MgRhPdZn (F-43m), Cd substituting for Mg, 1 in 8
functional: r2SCAN
density of states within about 0.4 eV of the Fermi energy: 0.286 states/eV per atom